Simulation summary

Compound	System	Functional	Remark	Result
clean (0001) facet of Ru	reaction [C2H5O]* + Ru(chd)(CO)3 → [C2H5O]Ru(chd)(CO)2* + CO (Ru(chd)(CO)3 = tricarbonyl(1,3-cyclohexadiene)ruthenium) at a full inhibitor layer of ethanol (bound by EtOH → C2H5O* + ½ H2; 5.7 per nm²), less one molecule per cell,, supercell area of 1.57 nm²	rev-vdW-DF2//r²SCAN+rVV10	not checked against measurements; a spectator ligand has slipped on or left its metal	reaction energy (from the separated reactants to the adsorbed products) -1.59 eV; reaction energy (from the separated reactants to the separated products) 0.24 eV
tetragonal (P42/nmc) HfO2 with Sc on 12.5% of the cation sites and compensating vacancies on 3.12% of the O sites	clamped to the polar phase's (001) plane at -2% biaxial strain, in its own lowest orientation, one quasi-random Hf28Sc4O62 cell	r2SCAN	the same calculation in r2SCAN+rVV10 missed its lab check; the tetragonal cell is distorted, and is tetragonal only on average	mean static permittivity (at fixed strain) 37.8; static permittivity normal to the film (at fixed strain, with its fourfold axis along the film's normal) 19.6; lowest principal static permittivity (at fixed strain) 19.5; middle principal static permittivity (at fixed strain) 41.5; highest principal static permittivity (at fixed strain) 52.5
non-crystalline ZrSiO4	reaction Zr-O + H2O → Zr-OH + H-O of one molecule with one Zr-O bond, at the TS geometry, for one 2.12 Å bond chosen as representative, with 7 O around the Zr under attack and 3 Zr around the leaving O, at 109° and 132° to the bond	r²SCAN+rVV10	a learned potential made the glass; other bonds change too; the attacked bond doesn't fully break	Bader charge of the attacked Zr 2.66 e; Bader charge of the leaving O -1.33 e; Bader charge of the molecule's O -1.32 e; Bader charge of the transferred H 0.66 e
atomic chlorine adsorbed on NiAl(110) exposing both Al and Ni atoms	-	detailed balance with unit sticking on rev-vdW-DF2	this method missed its lab check on binding energies	log10 of the desorption rate constant in s⁻¹ (200 °C) -20.9; log10 of the desorption rate constant in s⁻¹ (300 °C) -14.8; log10 of the desorption rate constant in s⁻¹ (400 °C) -10.5
(Gd,Ge):HfO2, tetragonal P42/nmc, 12.5% Gd plus 6.25% Ge cation-site substitution with compensating vacancies on 3.12% of O sites	0 GPa, Hf26Gd4Ge2O62 quasirandom supercell, single configuration	LDA	the same calculation in r2SCAN+rVV10 missed its lab check; the tetragonal cell is distorted, and is tetragonal only on average	mean static permittivity (at fixed strain) 33.1; lowest principal static permittivity (at fixed strain) 25.4; middle principal static permittivity (at fixed strain) 28.1; highest principal static permittivity (at fixed strain) 45.8
tetragonal (P42/nmc) ZrO2 with Ca on 3.12% of the cation sites and compensating vacancies on 1.56% of the O sites	clamped to the polar phase's (001) plane at 0% biaxial strain, in its own lowest orientation, one quasi-random Zr31CaO63 cell	r²SCAN+rVV10	this method missed its lab check	mean static permittivity (at fixed strain) 50.1; static permittivity normal to the film (at fixed strain, with its fourfold axis in the film's plane) 66.4; lowest principal static permittivity (at fixed strain) 19.2; middle principal static permittivity (at fixed strain) 60.5; highest principal static permittivity (at fixed strain) 70.6
gas-phase reaction IrF6 → IrF5 + F	-	rev-vdW-DF2//PBE0-D3(BJ)	not checked against measurements	reaction enthalpy at 298 K 380.0 kJ/mol
non-crystalline AlN	one He atom, lowest-energy site in one cell, centered 2.1 Å from the nearest atom of the pristine glass, shortest contact He–Al 2.53 Å	r²SCAN+rVV10	not checked against measurements; a learned potential made the glass; bonds of the glass change	solution energy (from the free gas, negative if bound) 0.39 eV; zero-point correction to the solution energy 0.06 eV